First-principles data

Formula	Space group	Case	Theory	Remark	Result
Si3H8* → SiH3SiH2* + SiH3* on silicon-terminated C54-TiSi2(111) with 3.7 preadsorbed N(CH3)2/nm²	-	in-plane cell area 1.36 nm²	harmonic transition-state theory on rev-vdW-DF2	this method missed its lab check on clean surfaces' barriers; the layer rearranges into a higher form than its reference, and a lower one may exist; a lower path, on which other bonds change too, may exist	log10(k_rev/s⁻¹) at 300 °C, per site at unit coverages 0.3
RuSi	Pm-3m	Cu migration by the interstitial mechanism	r²SCAN	-	Bader charge on Cu in the most stable configuration -0.85 e; Cu magnetic moment in the lowest-energy configuration 0 Bohr magnetons; ground-state relaxation volume 22.3 Å3; minimum Cu-Si distance in the ground state 2.06 Å; minimum Cu-Ru distance in the ground state 2.29 Å
bare Cu(111) slab	-	Al atom (bonded to 3 H and N, and to 3 Cu of the surface) of intact adsorbed AlH3(NEtMe2), coverage 1.14 × 10¹⁴ cm⁻²	r2SCAN on r2SCAN+rVV10 geometries	at best metastable, as a reacted form is lower	Al Bader charge (ground state) 2.18 e; net Bader charge of the core-ionized aluminum atom, core-hole charge included 1.62 e; screening electrons gained by the adsorbate with the core hole (Bader count, which overstates charge transfer) 1.08
short-circuited Cr(111)/ZrO2(111)/Cr(111) capacitor with the film in the ferroelectric Pca2_1 phase	-	6 cation layers thick, bcc Cr strained to match the film, single domain with abrupt interfaces, polarization relative to cubic fluorite	spin-polarized r2SCAN+rVV10 on geometries relaxed without spin	the same calculation in HSE06 missed its lab check; the electrode is strained by up to 6.5%; an electrode reconstructed; sensitive to spin	Φn (P pointing away from the interface) 0.82 eV; electron Schottky barrier height with polarization pointing toward the interface 1.33 eV; hole Schottky barrier height with polarization pointing away from the interface 3.58 eV; hole injection barrier at the electrode to which the polarization points 3.07 eV
InP (indium phosphide)	-	C incorporated on the P sublattice adjacent to the P vacancy (C(P)–V(P)), charge +2, Cs symmetry, local vibrational mode: the 2nd highest of 3	HSE06 at r2SCAN's lattice	-	vibrational wavenumber in the harmonic approximation using a cell with 64 sites and a single k point 554 1/cm
bare WC(0001), ending in W	-	ordered monolayer of the carboxylic acid C11H5F17O2 (R-COOH → RCOO* + ½ H2, R = 1H,1H,2H,2H-perfluorodecyl), 1-molecule cell, 2.73 molecules/nm²	rev-vdW-DF2	a carboxylate has bent over, and binds through its carbon too	count of tail torsion angles in the gauche state 0 per cell; average number of bonds to the surface 5 per molecule; average length of the bonds between the molecule's oxygen and surface tungsten 2.01 Å; average length of the bonds between the molecule's carbon and surface tungsten 2.49 Å
GaAs (gallium arsenide)	#216	Cu in an interstitial site at the Ga core of the sessile vacancy-type Frank partial, Burgers vector b = 1/3⟨111⟩, dislocation line ∥ ⟨110⟩, stacking fault plane (111), most stable core found, defect spacing along the line 16.0 Å	HSE06 on r2SCAN geometries	not checked against measurements	most stable charge state at the dislocation core with the Fermi level at mid-gap 1 e; thermodynamically stable defect charge state in bulk, midgap Fermi level 1 e
Ga2O3 in the amorphous phase	-	O atom (bonded to 3 Ga; 2.62 Å from the defect) at an O vacancy holding one H (charge -1; as H on metal; the missing O was bonded to 3 Ga; nearest metals Ga at 1.5 Å, Ga at 1.7 Å, Ga at 2.0 Å, Ga at 3.1 Å and Ga at 3.3 Å)	r²SCAN	not checked against measurements; a learned potential made the glass; metals trap two of the electrons; without the cell's charged background, about 0.2 eV higher per unit of positive charge; with the core hole its sign may differ	initial-state O 1s core-level binding energy shift relative to the O average in the defect-free film 0.21 eV; initial-state contribution to the O 1s binding energy shift, referenced to the same atom with no defect present 0.02 eV
a-InGaZnO (In:Ga:Zn = 1:1:4)	-	Ga atom (bonded to 4 O; 3.92 Å from the defect) at interstitial H (charge -1; as H on metal; nearest metals Zn at 1.6 Å, Zn at 1.7 Å, Ga at 3.0 Å, Ga at 3.1 Å and Zn at 3.6 Å)	r²SCAN	such values missed their lab check; a learned potential made the glass; usually not the lowest form at this charge	NQCC C_Q for Ga-71 12.5 MHz; quadrupolar asymmetry parameter ηQ 0.46
attack of H2O2 on the Si-N bond of the silicon nitride model cluster SiF3-N(SiH3)2 in aqueous solution, cleaving it with the O-O bond of H2O2 preserved	-	explicit solvation by 3 further H2O, 1 mol dm⁻³ etchant, by an associative mechanism	r2SCAN-D4/SMD//B3LYP-D4	this method missed its lab check; the change with temperature is unreliable; ωB97M-V's Si-N barriers are far below those from measured etch rates	log₁₀(k_TST/s⁻¹) per bond (80 °C, [etchant] = 1 M) 3.8
Ge at the Σ7 (321)[-111] symmetric tilt grain boundary in bcc Mo	-	most stable interstitial site, one solute atom per 0.93 nm²	r²SCAN	this method missed its lab check	E_seg vs. substitutional solute in bulk Mo (E_seg < 0: segregation favored) 0.15 eV
SiHI2 adsorbed on (112)-oriented, Si-terminated tetragonal WSi2 after prior adsorption of 5.6 I atoms/nm²	-	in-plane cell area 1.24 nm²	rev-vdW-DF2	the surface itself rearranges; the layer rearranges into a higher form than its reference, and a lower one may exist; the layer has a lower arrangement that the search missed; may include a further rebuilding of the surface	q_Bader(ads) -0.09 e; adsorption-induced work function shift Δφ -0.03 eV; wavenumber of the stiffest harmonic adsorbate mode 2090 1/cm
Si(001)–Si4O5N2 interface	-	Si atom (bonded to 1 F at 1.62 Å, 1 O at 1.62 Å and 2 Si at 2.32 to 2.35 Å; bonded to the added F; 1.1 Å into the Si from the interface) at a regular Si-Si bond with added F (charge 0; spin moment 1 μB; 0.9 Å into the Si from the interface) in a stack	HSE06 ΔSCF	atoms' shifts narrowly missed their lab check; one small model of the interface; the mean of any spin-split line; a bond of the stack has broken; the frozen core made Si's shifts 12% too large in test molecules	Si 2p binding energy shift with respect to the average in the interior of defect-free silicon 1.92 eV
W (tungsten)	#229	freestanding 1.12 nm thick membrane with (110) surface orientation, made, 5 layers of atoms, upper face decorated with ordered chlorine adatoms (7 nm⁻²), J ∥ [1-1-1], T = 300 K	PBEsol + non-self-consistent spin-orbit coupling on rescaled r2SCAN geometries	not checked against measurements; the adsorbed atoms are so close that they probably repel and overlap	ballistic-limit G/W (chemical potential shift Δμ = -0.2 eV) 11.7 G₀/nm; ballistic-limit G/W (chemical potential shift Δμ = -0.1 eV) 11.9 G₀/nm; ballistic-limit G/W (chemical potential shift Δμ = +0.1 eV) 11.9 G₀/nm; ballistic-limit G/W (chemical potential shift Δμ = +0.2 eV) 13.0 G₀/nm
wurtzite ZnO with Na on 16.7% of the cation sites and B on 16.7% of the cation sites	-	stress-free, one quasi-random Zn32Na8B8O48 cell, single domain	LDA	not checked against measurements	piezoelectric coefficient e33 1.25 C/m2; piezoelectric coefficient e31 -0.27 C/m2; piezoelectric coefficient e15 -0.35 C/m2; effective e31 of a clamped film -0.86 C/m2
HfZrO4 (HZO)	#7	Al incorporated on the Zr sublattice adjacent to Y incorporated on the Zr sublattice (Al(Zr)–Y(Zr)), polar orthorhombic phase, Hf and Zr in alternate (001) planes, charge -1, spin 1/2, about C1 symmetry, nucleus: Zr with 7 O at 2.06 to 2.25 Å, 3.6 Å from the atom with the most spin	HSE06	this charge is never the stable one	⁹¹Zr quadrupole coupling constant CQ -16.7 MHz; electric field gradient asymmetry parameter 0.49; integrated spin magnetization in the atom's Voronoi volume -0.001 electrons; s contribution to the site's PAW-sphere spin magnetisation -0.001 electrons; Nd↑ − Nd↓ in the atom's PAW sphere -0.001 electrons